Computed values

crystal & symmetry & system & theory & result \\
\hline
TmAu$_{2}$ & I4/mmm, #139 & (001) facet, 4.5 Å slab & PBEsol+SOC & specific surface energy 1.2 J/m^2 \\
MgSc$_{2}$Au$_{2}$ & P4/mbm, #127 & (100) facet, 11.5 Å slab & PBEsol & vacuum work function 3.5 eV \\
Ba$_{2}$HgAsSb & P2$_{1}$/m, #11 & (100) facet, 15.3 Å slab & HSE06 & ionization potential 3.2 eV \\
InSnCrF$_{6}$ & P3, #143 & - & HSE06 & total magnetic moment per atom 0.3 μ_B/atom \\